wurtzite ZnSe(10-10) surface, thickness t = 6.9 Å by GGA-PBEsol -> electron affinity (EA) 3.82 eV; vs measured: ZnSe (F-43m): electron affinity = 4.09 eV (300 K)
ScZnAlO4 in R3m, (11-20) surface, 4.9 Å film by GGA-PBEsol -> electron affinity (EA) 3.41 eV
Cd2Zn3S3Se2 in R3m, (11-20) surface, 8.0 Å film by DFT-LDA -> calculated lowest direct bandgap 1.915 eV
Al₅GaP₂As₄(010) surface in Cm, thickness t = 12.0 Å by RPBE -> calculated lowest direct bandgap 1.556 eV
Au-Cu-Sn compound AuCuSn₂ in P-3m1 by DFT-LDA -> mean density of states in a window of roughly ±0.2 eV centred on E_F 0.322 states/eV per atom
AgPS₃(010) surface in C2/m, thickness t = 6.7 Å by RPBE -> ionization energy 5.46 eV
yttrium cadmium zirconium oxide Y₂CdZrO₆ in P2₁/c by GGA-PBE (remark: without LO-TO splitting) -> highest optical phonon frequency at Γ 685 1/cm
hexagonal close-packed Rh by GGA-PBE -> mean density of states in a window of roughly ±0.2 eV centred on E_F 1.758 states/eV per atom
alpha-MoTe₂, two-dimensional crystal, 1 ML by r²SCAN+rVV10 -> E_f -0.22 eV/atom
FeSiO3 in C2/c, (001) surface, 7.5 Å film by PBE0 -> electron affinity (EA) 4.01 eV
4H-SiC in P63mc, (10-10) surface, 8.0 Å film, hydrogen-capped by r²SCAN -> ionization energy 5.21 eV
LiCd in Fd-3m, (311) surface, 7.8 Å film by BLYP (remark: doubtful: it includes the strain energy of another functional's geometry) -> surface formation energy 0.39 J m⁻²